{"formula": "V_O–H complex near the Si(001)/Si4O5N2 interface", "case": "4.7 angstroms inside the Si4O5N2 (amorphous) from interface 1", "xc": "r2SCAN", "remark": "one site in one model; the defect moves or rebonds away from this site; its rebonding leaves an atom further out short of a bond; not checked against measurements", "E_bind(H) referenced to H interstitial 4.3 Å deep in a-Si4O5N2, EF = EV of Si, positive for binding [eV]": 1.81}